| compound | space group | case | method | substitutional energy [eV] |
|---|---|---|---|---|
| C5Ge3 | P-43m | B-for-Ge substitution (B_Ge), site fraction 1/24 | GGA-PBE | -0.1 |
| BiN2STa | P-6m2 | Pb-for-Bi substitution (Pb_Bi), site fraction 1/6 | r²SCAN | 0.0 |